Task: estimate the r2SCAN+rVV10 result for KCa2Cd2Sb3 (Pnma).
Answer: Sb 5p orbital occupancy per atom 4.8 and DOS-weighted average of E − E_VBM over occupied Sb 5p states -2.09 eV

Q: What does r2SCAN give for MgH2F6 (C2/c, No. 15)?
A: The H 1s orbital occupancy per atom is 0.3, the DOS-weighted average of E − E_VBM over occupied H 1s states is -5.44 eV, the F 2p orbital occupancy per atom is 5.5 and the DOS-weighted average of E − E_VBM over occupied F 2p states is -1.81 eV.

Q: What does r2SCAN give for SrZnGa2Sn (Imm2, No. 44)?
A: The Sn 5s orbital occupancy per atom is 1.5, the occupied Sn 5s band center relative to the Fermi level is -7.56 eV, the Sn 5p orbital occupancy per atom is 3.0 and the occupied Sn 5p band center relative to the Fermi level is -3.37 eV.

Task: estimate the r2SCAN+U result for alluaudite-like AgNi3(HPO4)2(PO4).
Answer: P 3p orbital occupancy per atom 1.1, DOS-weighted average of E − E_VBM over occupied P 3p states -6.22 eV, O 2p orbital occupancy per atom 5.1 and DOS-weighted average of E − E_VBM over occupied O 2p states -4.05 eV

Q: What does r2SCAN give for Pt9GaAl2 (P4/mmm, No. 123)?
A: The Pt 5d orbital occupancy per atom is 8.9, the occupied Pt 5d band center relative to the Fermi level is -3.56 eV, the Ga 4s orbital occupancy per atom is 1.3, the occupied Ga 4s band center relative to the Fermi level is -6.56 eV, the Ga 4p orbital occupancy per atom is 2.1 and the occupied Ga 4p band center relative to the Fermi level is -4.91 eV.

Task: estimate the r2SCAN result for URu2Zn (P4/mmm, No. 123).
Answer: Zn 3d orbital occupancy per atom 9.9 and occupied Zn 3d band center relative to the Fermi level -7.56 eV

Task: estimate the r2SCAN result for V6W5Cr (Immm, No. 71).
Answer: V 3d orbital occupancy per atom 3.9, occupied V 3d band center relative to the Fermi level -1.63 eV, W 5d orbital occupancy per atom 5.1, occupied W 5d band center relative to the Fermi level -2.21 eV, Cr 3d orbital occupancy per atom 5.1 and occupied Cr 3d band center relative to the Fermi level -1.72 eV

Task: estimate the r2SCAN result for Li6CeU2N6 (P-3, No. 147).
Answer: Ce 5d orbital occupancy per atom 1.5, occupied Ce 5d band center relative to the Fermi level -3.98 eV, Ce 4f orbital occupancy per atom 1.1, occupied Ce 4f band center relative to the Fermi level -0.89 eV, U 6d orbital occupancy per atom 1.9 and occupied U 6d band center relative to the Fermi level -4.39 eV

Task: estimate the r2SCAN result for CrMnFeGa (F-43m, No. 216).
Answer: Cr 3d orbital occupancy per atom 5.1, occupied Cr 3d band center relative to the Fermi level -2.50 eV, Mn 3d orbital occupancy per atom 5.6, occupied Mn 3d band center relative to the Fermi level -2.89 eV, Fe 3d orbital occupancy per atom 6.9 and occupied Fe 3d band center relative to the Fermi level -1.87 eV

Task: estimate the r2SCAN+rVV10 result for C20H10F2N2O2 (P-1).
Answer: C 2p orbital occupancy per atom 2.6, DOS-weighted average of E − E_VBM over occupied C 2p states -5.30 eV, H 1s orbital occupancy per atom 0.7, DOS-weighted average of E − E_VBM over occupied H 1s states -6.28 eV, O 2p orbital occupancy per atom 4.1 and DOS-weighted average of E − E_VBM over occupied O 2p states -5.15 eV

Q: What does r2SCAN give for Sc2TiNiIr2Al3 (Amm2, No. 38)?
A: The Ir 5d orbital occupancy per atom is 8.0, the occupied Ir 5d band center relative to the Fermi level is -3.04 eV, the Al 3p orbital occupancy per atom is 2.4 and the occupied Al 3p band center relative to the Fermi level is -3.12 eV.

Task: estimate the r2SCAN result for Gd2O2Te (I4/mmm, No. 139).
Answer: Gd 5d orbital occupancy per atom 1.4, DOS-weighted average of E − E_VBM over occupied Gd 5d states -3.90 eV, Gd 4f orbital occupancy per atom 7.1, DOS-weighted average of E − E_VBM over occupied Gd 4f states -4.50 eV, O 2p orbital occupancy per atom 4.8 and DOS-weighted average of E − E_VBM over occupied O 2p states -3.93 eV